{"formula": "NbAu2", "sg": "P6/mmm", "xc": "PBEsol", "in-plane ρλ product [10⁻¹⁶ Ω m²]": 27.92, "ρ_0λ along c [10⁻¹⁶ Ω m²]": 8.842}